Computed values

With HISS, we obtain for Ag3Zn8 (C2/m) a volume of 15.2 Å³ per atom. With SevenNet-l3i5 (machine-learned potential), we obtain for Fe2Ru4InGa (P4/mmm, no. 123) a lowest optical phonon at the zone centre (negative if imaginary) of 17.95 cm⁻¹. With PBEsol, we obtain for FrKNaSb (P-3m1, no. 164) a bulk modulus of 12 GPa. Calculations on In4B3P7 (Imm2) with r²SCAN yield a volume of 18.7 Å³ per atom. Calculations on ZrPt3Ge2Si2 (Pm, no. 6) with HSE03+SOC yield a density of states within about 0.2 eV of the Fermi level of 0.338 states/eV per atom. Calculations on Fe7Co (Pmmm) with EAM (force field) yield a volume of 11.6 Å³ per atom. With optB86b-vdW, we obtain for NbReS3Se (P3m1, no. 156) a density of states within about 0.2 eV of the Fermi level of 0.790 states/eV per atom, a spin polarisation near the Fermi level of 34.18 % and a largest spin moment on one atom of 0.568 μB. With SOGGA, we obtain for Fe2NiZnP (P4/mmm, no. 123) (remark: not the ground state) a formation energy of 0.21 eV per atom. With optB88-vdW, we obtain for Pb3STe2 (P-3m1, no. 164) a formation energy of -0.53 eV per atom. Calculations on SnGeO4 (Cmmm) (+2.4% biaxial strain in the (100) plane) with TPSS yield a mean electron effective mass of 0.15 electron masses. Measurements on PdFe (disordered fcc, Fm-3m) find a saturation moment per atom of 1.5 μB (298 K, atomically disordered). Calculations on PdFe (Pm-3m, no. 221) with optB86b-vdW (remark: not the ground state) yield a net magnetic moment of 1.68 μB per atom. Calculations on Sr2UZnO6 (Fm-3m, no. 225) with r²SCAN yield a Poisson's ratio (Hill average) of 0.327, a longitudinal speed of sound in a polycrystal of 5.387 km/s, a transverse speed of sound in a polycrystal of 2.733 km/s and an elastic Debye temperature of 378.4 K.